Simulation summary

Q: What does r2SCAN ΔSCF give for a Mo atom (bonded to 11 Mo at 2.52 to 3.18 Å; bonded to the added Mo; in the electrode's outer plane) at Mo on Al's site (1.9 Å into the amorphous Al2O3 from the electrode's outer plane) in a stack of a-Al2O3 between two Mo(110) contacts (6.2 extra O/nm²) (remark: atoms' shifts narrowly missed their lab check; one small model of the interface; the stack has a lower, rebuilt form; includes a wider rearrangement of the stack)?
A: The XPS binding-energy shift of Mo 3d from the same atom's defect-free value is -0.32 eV.

Q: What does PBEsol ΔSCF on r2SCAN geometries give for a missing S atom in molybdenite (MoS2) [#194] (2H polytype, at the measured lattice, charge 0, atom: Mo with 5 S at 2.36 to 2.39 Å, 2.4 Å from the defect) (remark: such values missed their lab check, which had only other elements; less sure, as charge may have moved towards the hole)?
A: The E_B(Mo 3d) − E_B(Mo 3d, perfect crystal) is -0.14 eV.

Task: estimate the PBEsol ΔSCF on r2SCAN geometries result for the Mo–vacancy complex (Mo_W–v_Se) in 2H-WSe2 [#194] (2H polytype, at the measured lattice, charge 0, atom: Mo with 5 Se at 2.49 to 2.53 Å and 2 W at 3.09 Å, part of the defect) (remark: such values missed their lab check, which had only other elements).
Answer: Mo 3d binding energy minus that of molybdenum substituting for tungsten in charge state 0 -0.01 eV